DFT results

compound	symmetry	system	functional	average vF [10⁵ m/s]
TiCo	Pm-3m	at 4 GPa	DFT (PBEsol)	3.324
hexagonal NbP	No. 187	-	DFT (LDA)	3.173